## MoH2(cyclo[CCHCHCHCH])Cp adsorbed on Mo(321)
rev-vdW-DF2 results
remark: this method missed its lab check; some starts fell apart, so it may be short-lived
formation energy (against Mo(s), CH4(g) and H2(g)): 6.52 eV

## CH₂CNHCH on Ru(0001)
RPBE//rev-vdW-DF2 results
remark: the same calculation in rev-vdW-DF2 missed its lab check
formation energy (against CH4(g), NH3(g) and H2(g)): 4.39 eV

## one added water molecule (whole or as two hydroxyls) in amorphous InGaZnO4 (cooled at 270 K/ps), at a site beside a void where it rests at charge 0 as two hydroxyls, with O bonded to Ga at 1.97 Å, In at 2.31 Å, In at 2.33 Å, and O bonded to Ga at 1.94 Å, In at 2.22 Å, Fermi level at the conduction band minimum, against water vapour
DFT-HSE06 results
remark: a learned potential made the glass; not checked against measurements, and a related check on crystals missed; without dispersion; one site in one model
formation energy (charge 0): -1.00 eV